Calculated properties

RPBE gives tetragonal Al3Ru2 (space group I4/mmm, No. 139) (Os2Al3-type structure, in shear on (010) along [100], other stresses relaxed) (remark: past the first instability in r2SCAN) a Cauchy shear stress τ under 35% shear deformation of 17.1 GPa.
r²SCAN gives cubic AlRh (space group Pm-3m, No. 221) (in shear on (110) along [1-11], other stresses relaxed) a Cauchy shear stress τ under 21% shear deformation of 12.9 GPa, a Cauchy shear stress τ under 24.5% shear deformation of 13.8 GPa, a Cauchy shear stress τ under 28% shear deformation of 14.3 GPa and a Cauchy shear stress τ under 31.5% shear deformation of 13.9 GPa.
GGA-PBEsol predicts that PtCoO2 (space group R-3m) (delafossite structure, in shear on (0001) along [0-110], other stresses relaxed) has a Cauchy shear stress τ under 1.4% shear deformation of 1.17 GPa, a Cauchy shear stress τ under 3.5% shear deformation of 2.92 GPa, a Cauchy shear stress τ under 7% shear deformation of 5.91 GPa, a Cauchy shear stress τ under 10.5% shear deformation of 8.99 GPa, a Cauchy shear stress τ under 14% shear deformation of 12.2 GPa and a Cauchy shear stress τ under 17.5% shear deformation of 15.6 GPa.
GGA-PBEsol predicts that Rh (space group Fm-3m) (in shear on (001) along [110], other stresses relaxed) has a Cauchy shear stress τ under 1.4% shear deformation of 2.99 GPa, a Cauchy shear stress τ under 3.5% shear deformation of 7.37 GPa, a Cauchy shear stress τ under 7% shear deformation of 14.1 GPa and a Cauchy shear stress τ under 10.5% shear deformation of 19.7 GPa.
r²SCAN gives orthorhombic Al3Ni (space group Pnma, No. 62) (cementite-type structure, axes c < a < b, in shear on (110) along [001], other stresses relaxed) a Cauchy shear stress τ under 13.1% shear deformation of 8.27 GPa.
RPBE gives cubic NSc (space group Fm-3m, No. 225) (in shear on (110) along [1-10], other stresses relaxed) a Cauchy shear stress τ under 1.4% shear deformation of 1.75 GPa and a Cauchy shear stress τ under 3.5% shear deformation of 4.34 GPa.
r²SCAN gives cubic CZr (space group Fm-3m, No. 225) (in shear on (110) along [1-10], other stresses relaxed) a Cauchy shear stress τ under 1.4% shear deformation of 2.52 GPa, a Cauchy shear stress τ under 3.5% shear deformation of 6.26 GPa, a Cauchy shear stress τ under 7% shear deformation of 12.2 GPa and a Cauchy shear stress τ under 10.5% shear deformation of 17.6 GPa.
GGA-PBEsol gives cubic AlN (space group F-43m, No. 216) (in shear on (111) along [11-2], other stresses relaxed) a Cauchy shear stress τ under 1.4% shear deformation of 1.10 GPa, a Cauchy shear stress τ under 3.5% shear deformation of 2.59 GPa, a Cauchy shear stress τ under 7% shear deformation of 4.63 GPa, a Cauchy shear stress τ under 10.5% shear deformation of 6.18 GPa, a Cauchy shear stress τ under 14% shear deformation of 7.33 GPa and a Cauchy shear stress τ under 17.5% shear deformation of 8.17 GPa.
r²SCAN gives hexagonal B2Hf (space group P6/mmm, No. 191) (AlB2-type structure, in shear on (0001) along [1-100], other stresses relaxed) (remark: past the first instability in r2SCAN) a Cauchy shear stress τ under 24.5% shear deformation of 43.6 GPa, a Cauchy shear stress τ under 28% shear deformation of 44.0 GPa and a Cauchy shear stress τ under 31.5% shear deformation of 42.7 GPa.
GGA-PBEsol gives trigonal Al3Ni2 (space group P-3m1, No. 164) (D513 structure, in shear on (0001) along [-12-10], other stresses relaxed) (remark: the indices depend on the axes' setting, which may be turned 180° about c from the usual one) a Cauchy shear stress τ under 18.6% shear deformation of 14.3 GPa, a Cauchy shear stress τ under 19.2% shear deformation of 14.2 GPa, a Cauchy shear stress τ under 20.1% shear deformation of 13.8 GPa and a Cauchy shear stress τ under 21% shear deformation of 10.7 GPa.
GGA-PBEsol gives cubic BeSe (space group F-43m, No. 216) (in shear on (111) along [1-10], other stresses relaxed) a Cauchy shear stress τ under 21% shear deformation of 7.59 GPa, a Cauchy shear stress τ under 24.5% shear deformation of 8.29 GPa, a Cauchy shear stress τ under 28% shear deformation of 8.83 GPa, a Cauchy shear stress τ under 31.5% shear deformation of 9.23 GPa, a Cauchy shear stress τ under 35% shear deformation of 9.49 GPa and a Cauchy shear stress τ under 38.5% shear deformation of 9.55 GPa.
GGA-PBEsol predicts that Cu (space group Fm-3m) (in shear on (111) along [1-10], other stresses relaxed) has a Cauchy shear stress τ under 1.4% shear deformation of 0.55 GPa, a Cauchy shear stress τ under 3.5% shear deformation of 1.33 GPa, a Cauchy shear stress τ under 7% shear deformation of 2.36 GPa, a Cauchy shear stress τ under 10.5% shear deformation of 2.92 GPa, a Cauchy shear stress τ under 12.2% shear deformation of 2.98 GPa and a Cauchy shear stress τ under 14% shear deformation of 2.95 GPa.